formula & functional & remark & result \\
\hline
trigonal Si$_{3}$N$_{4}$(10-10)/orthorhombic Sb$_{2}$S$_{3}$(100) interface & r2SCAN+rVV10 with HSE06 band edges & - & valence band offset E$_{v}$(film) − E$_{v}$(substrate) -0.465 eV; conduction band offset E$_{c}$(film) − E$_{c}$(substrate) 3.89 eV \\
a-TaYO$_{4}$/4H-SiC stack & r2SCAN meta-GGA & a learned potential made the glass & dielectric film density 6.55 g/cm³; insulator ε$_{∞}$ 3.91 \\
HfSi/Si(001) Schottky junction & r2SCAN meta-GGA & - & interfacial energy 1.82 J m⁻² \\
tetragonal Cu$_{2}$WS$_{4}$(001)/tetragonal BaTiO$_{3}$(110) interface & r2SCAN+rVV10 with HSE06 band edges & - & valence band offset E$_{v}$(film) − E$_{v}$(substrate) 0.639 eV; conduction band offset E$_{c}$(film) − E$_{c}$(substrate) -0.343 eV \\
film of bcc Na(110) on β-ThCl$_{4}$(101) & r2SCAN+rVV10 & this method failed a lab check: work of separation & work of separation 0.402 J m⁻² \\
Ti(10-10) contact to ML SnO & r2SCAN+rVV10 with HSE06 band edges & the sheet didn't stay whole; this method failed a lab check: a barrier's change between two contacts, against spectra & electron injection barrier 2.02 eV; hole injection barrier 1.97 eV \\
Pm-3m Ca3BiN(110) on P-4m2 InGaP2(100) [zincblende (110)] & r2SCAN+rVV10 & - & work of separation 1.00 J m⁻²; shortest nearest-neighbour distance across the interface 2.21 Å; interface dipole -2.79 eV \\
film of bcc Ta(110) on orthorhombic CaSc$_{2}$O$_{4}$(001) & r2SCAN+rVV10 & - & shortest nearest-neighbour distance across the interface 1.98 Å; interface dipole 2.38 eV \\
bilayer with PbO on top of BiOBr & HSE06 with r2SCAN's spin-orbit shift & - & computed energy gap of the bottom layer 3.08 eV; computed energy gap of the top layer 3.56 eV \\
film of cubic TiN(100) on monoclinic Ba$_{3}$As$_{14}$(001) & r2SCAN+rVV10 & this method failed a lab check: work of separation & work of separation 0.606 J m⁻² \\
P-31m Ta2N(10-10) on Fd-3m ZrMo2(110), fit 2 & r2SCAN+rVV10 & - & work of separation 4.51 J m⁻²; shortest nearest-neighbour distance across the interface 2.06 Å; ΔΦ (film relative to the substrate) 0.139 eV \\
Mg$_{3}$Sr–a-SiO$_{2}$ interface & r2SCAN with HSE06 band edges & a learned potential made the glass; doubtful & hole injection barrier 6.35 eV \\
cubic TiC(100)/orthorhombic YCuS$_{2}$(100) & r2SCAN+rVV10 with HSE06 band edges & this method failed a lab check: a barrier's change between two metals on one substrate & electron injection barrier 1.24 eV; hole injection barrier 1.41 eV \\
trigonal ZrSe$_{2}$(0001)/antifluorite Mg$_{2}$Si(111) interface & r2SCAN+rVV10 with HSE06 band edges & - & valence band offset E$_{v}$(film) − E$_{v}$(substrate) -0.707 eV; conduction band offset E$_{c}$(film) − E$_{c}$(substrate) -0.399 eV \\
CaPt–a-HfO$_{2}$ interface & r2SCAN meta-GGA & a learned potential made the glass; this method failed a lab check: effective work function on HfO₂ & gate electrode EWF 3.27 eV \\
film of tetragonal TiAl(110) on tetragonal Pb$_{2}$ZrTiO$_{6}$(110) [perovskite (100)] & r2SCAN+rVV10 & this method failed a lab check: work of separation & work of separation 2.08 J m⁻² \\